formula  symmetry  case  method  remark  result
Na2KSb  Fm-3m, no. 225  (110)-oriented surface, film thickness 10.9 Å  DFT-r2SCAN  -  valence band maximum below the vacuum level 3.22 eV
copper(I) tetrabromoaluminate  P-42c, no. 112  Al-site Sn, substitution level 1/4  BEEF-vdW  doubtful  net μ_spin per cell 0.331 μ_B; largest atomic spin magnetic moment 0.062 μ_B
Mo15Si2Sb10  C2/m  far pair  optB88-vdW  -  density of electronic states g(E) within roughly 0.4 eV on either side of the Fermi level 0.591 states/eV per atom
Mg2SeS  Fmm2  -  HSEsol  -  atomic volume 30.2 Å³/atom